DFT results

Crystal, Case, Functional, Nearest surface Mo distance from adsorbate O [angstrom], O-C bond length of the adsorbed species [angstrom], C-H bond length of the adsorbed species [angstrom]
HCOO adsorbed on Mo(321) precovered with 1.2 C6H6 per nm², 1.67 nm² cell, rev-vdW-DF2, 2.11, 1.27, 1.10